HSE06 (partly with r2SCAN force constants) + T-matrix and Boltzmann transport run on cubic indium monophosphide (F-43m), substitutional Be on the In site (Be_{In}), charge -1, no free-carrier scattering (remark: the same calculation in r2SCAN missed its lab check on dopants that give free carriers; the defect's scattering is probably a little low) finished: defect concentration for a 10% reduction in lattice thermal conductivity at 300 K = 6e+18 cm⁻³, defect concentration for a 50% reduction in lattice thermal conductivity at 300 K = 8.3e+19 cm⁻³
PBEsol (partly with r2SCAN force constants) + T-matrix and Boltzmann transport run on corundum-type gallium sesquioxide, substitutional Y on the Ga site (Y_{Ga}), neutral, averaged over directions (remark: the same calculation in r2SCAN missed its lab check) finished: defect concentration for a 10% reduction in lattice thermal conductivity at 300 K = 7.9e+19 cm⁻³